First-principles data

When Ge3Si3N8 (space group R3) (+2.4% biaxial strain in the (10-10) plane) is calculated with PBE, the mean in-plane normal stress in the tension-positive convention is 10.01 GPa.